Computed values

1. epsilon-In<sub>2</sub>S<sub>3</sub>, Mg<sub>In</sub>, in the growth regime where the defect forms most readily: r²SCAN with HSE06 band edges formation energy E<sub>f</sub> of the defect with charge -1 for a Fermi level at the top of the valence band 1.85 eV
2. monazite-type LaVO<sub>4</sub>, Mg<sub>La</sub>, in the growth regime where the defect forms most readily: r²SCAN with HSE06 band edges formation energy E<sub>f</sub> of the defect with charge +3 for a Fermi level at the top of the valence band -0.19 eV, formation energy E<sub>f</sub> of the defect with charge +2 for a Fermi level at the top of the valence band 0.23 eV, formation energy E<sub>f</sub> of the defect with charge +1 for a Fermi level at the top of the valence band 1.31 eV, formation energy E<sub>f</sub> of the defect with charge 0 for a Fermi level at the top of the valence band 3.16 eV, formation energy E<sub>f</sub> of the defect with charge -1 for a Fermi level at the top of the valence band 4.24 eV